Computed values

trigonal RbAgPtF₆ (P312); r2SCAN-L (remark: doubtful); average electron effective mass: 5.65 m0
trigonal Ag₂HfCl₆ (P3̄1m); r2SCAN+D3(BJ) (remark: doubtful); average electron effective mass: 0.99 m0